Simulation summary

Within r²SCAN, CdHgZnTe3 (P3m1, No. 156) (-3.6% equibiaxial strain in (0001)) is found to have a lowest Γ-point phonon frequency excluding acoustic modes (imaginary reported as negative) of 20.61 cm⁻¹.
A sheet of AlN was studied in PET-OMat-S (machine-learned potential), where its lowest Γ-point phonon frequency excluding acoustic modes (imaginary reported as negative) equals 378.4 cm⁻¹.
Within PBE, ordered Si0.5Ge0.5 (Imm2, No. 44) (-2% equibiaxial strain in (001)) is found to have a lowest Γ-point phonon frequency excluding acoustic modes (imaginary reported as negative) of 49.70 cm⁻¹.
Within PBEsol, In2GaAlS6 (P-6m2, No. 187) (at 1 gigapascals) is found to have a lowest Γ-point phonon frequency excluding acoustic modes (imaginary reported as negative) of -122.3 cm⁻¹.
Within PBE, ZrVCSn (Pmm2, No. 25) is found to have a lowest Γ-point phonon frequency excluding acoustic modes (imaginary reported as negative) of -51.55 cm⁻¹.
Within SevenNet-l3i5 (machine-learned potential), BaB6 (Pm-3m, No. 221) is found to have a lowest Γ-point phonon frequency excluding acoustic modes (imaginary reported as negative) of 186.8 cm⁻¹.
Lu2GaAlO6 (Cm, No. 8) was studied in MACE-MPA-0 (machine-learned potential), where its lowest Γ-point phonon frequency excluding acoustic modes (imaginary reported as negative) equals 81.08 cm⁻¹.
A sheet of ordered In0.5Ga0.5Se (+0.75% in-plane biaxial strain) was studied in MACE-MPA-0 (machine-learned potential), where its lowest Γ-point phonon frequency excluding acoustic modes (imaginary reported as negative) equals 48.92 cm⁻¹.
Mg3CdCu4O8 (Pm, No. 6) was studied in MACE-MPA-0 (machine-learned potential), where its lowest Γ-point phonon frequency excluding acoustic modes (imaginary reported as negative) equals 44.09 cm⁻¹.
Within LDA, Zn4SSe2Te (Amm2, No. 38) is found to have a lowest Γ-point phonon frequency excluding acoustic modes (imaginary reported as negative) of 46.67 cm⁻¹.
Zn3SSe2 (I-4m2) was studied in r²SCAN, where its lowest Γ-point phonon frequency excluding acoustic modes (imaginary reported as negative) equals 67.89 cm⁻¹.
Within PBEsol, YIn2AlN4 (Pm, No. 6) is found to have a lowest Γ-point phonon frequency excluding acoustic modes (imaginary reported as negative) of 87.63 cm⁻¹.
Within LDA, Ba2CaMoO6 (I4/m, No. 87) is found to have a lowest Γ-point phonon frequency excluding acoustic modes (imaginary reported as negative) of 51.39 cm⁻¹, an average ε_∞ of 4.935, a n_∞ (orientational average) of 2.221 and a linear birefringence (e-ray index minus o-ray index) of 0.014.
VBiAl2O6 (R3, No. 146) was studied in PET-OMat-S (machine-learned potential), where its lowest Γ-point phonon frequency excluding acoustic modes (imaginary reported as negative) equals 130.9 cm⁻¹.
AgHg2InSe4 (Cm, No. 8) was studied in MACE-MPA-0 (machine-learned potential), where its lowest Γ-point phonon frequency excluding acoustic modes (imaginary reported as negative) equals 18.23 cm⁻¹.
α-PtO2 (P-3m1, No. 164) (+2.4% equibiaxial strain in (0001)) was studied in PET-MAD-S 1.6+D3(BJ) (machine-learned potential), where its lowest Γ-point phonon frequency excluding acoustic modes (imaginary reported as negative) equals 486.7 cm⁻¹.
Within r²SCAN, MnB2 (P6/mmm, No. 191) (remark: not the ground state; doubtful) is found to have a lowest Γ-point phonon frequency excluding acoustic modes (imaginary reported as negative) of 331.4 cm⁻¹.
Ru3Rh (Pm-3m) was studied in PBEsol, where its lowest Γ-point phonon frequency excluding acoustic modes (imaginary reported as negative) equals 127.3 cm⁻¹.
Zn3S2Se (P3m1) (at 1.5 GPa) was studied in Stillinger-Weber (force field), where its lowest Γ-point phonon frequency excluding acoustic modes (imaginary reported as negative) equals 81.39 cm⁻¹.
Measurements on unstrained ThO2 (Fm-3m) find an electronic permittivity of 4.3 (square of refractive index above lattice frequencies). Measurements on unstrained ThO2 (thorianite, fluorite type, Fm-3m) find a refractive index of 2.2 (at 589 nm, natural mineral, index varies). thorianite (ThO2) (+2% equibiaxial strain in (001)) was studied in PBEsol, where its lowest Γ-point phonon frequency excluding acoustic modes (imaginary reported as negative) equals 258.1 cm⁻¹, its average ε_∞ equals 4.869, its n_∞ (orientational average) equals 2.207 and its linear birefringence (e-ray index minus o-ray index) equals -0.036.
Within rigid-ion Morse (force field), orthorhombic tridymite (SiO2) (C2221) is found to have a lowest Γ-point phonon frequency excluding acoustic modes (imaginary reported as negative) of 33.30 cm⁻¹.
Within r²SCAN, MgIn2HfO6 (P-3m1) (+0.75% uniaxial strain along [11-20]) is found to have a lowest Γ-point phonon frequency excluding acoustic modes (imaginary reported as negative) of 66.45 cm⁻¹, an average ε_∞ of 4.349 and a n_∞ (orientational average) of 2.085.
Within SCC-DFTB (tight binding), hexagonal diamond Si (+3% equibiaxial strain in (0001)) is found to have a lowest Γ-point phonon frequency excluding acoustic modes (imaginary reported as negative) of 127.0 cm⁻¹.
Within PET-OMat-S (machine-learned potential), CdHg3Te4 (P-4m2) (+1.5% shear strain between [100] and [001]) is found to have a lowest Γ-point phonon frequency excluding acoustic modes (imaginary reported as negative) of 25.18 cm⁻¹.
NiAs-type PtSb (+2% equibiaxial strain in (11-20)) was studied in PET-OMAD-S (machine-learned potential), where its lowest Γ-point phonon frequency excluding acoustic modes (imaginary reported as negative) equals 47.39 cm⁻¹.
Se (P3_121, No. 152) was studied in PBE+D3(BJ), where its lowest Γ-point phonon frequency excluding acoustic modes (imaginary reported as negative) equals 125.9 cm⁻¹.
Nb3Ta3Al2 (Pmm2) was studied in PET-MAD-S 1.6 (machine-learned potential), where its lowest Γ-point phonon frequency excluding acoustic modes (imaginary reported as negative) equals 82.62 cm⁻¹.
rhombohedral Bi2Se3 (R-3m, No. 166) was studied in PET-OMat-S+D3(BJ) (machine-learned potential), where its lowest Γ-point phonon frequency excluding acoustic modes (imaginary reported as negative) equals 41.48 cm⁻¹.
CoCu (P63/mmc) was studied in MACE-MPA-0 (machine-learned potential), where its lowest Γ-point phonon frequency excluding acoustic modes (imaginary reported as negative) equals 83.72 cm⁻¹.
Li2MnO2 (Immm, No. 71) was studied in r²SCAN (remark: not the ground state; doubtful: the run may have ended in a false, metastable or unconverged electronic or spin state), where its lowest Γ-point phonon frequency excluding acoustic modes (imaginary reported as negative) equals 270.9 cm⁻¹.
Within EAM (force field), FePt2Ni (P-6m2, No. 187) is found to have a lowest Γ-point phonon frequency excluding acoustic modes (imaginary reported as negative) of 48.17 cm⁻¹.
Within GFN1-xTB (tight binding), SiSn (P63mc) (-0.5% biaxial strain in the (0001) plane) is found to have a lowest Γ-point phonon frequency excluding acoustic modes (imaginary reported as negative) of 24.51 cm⁻¹.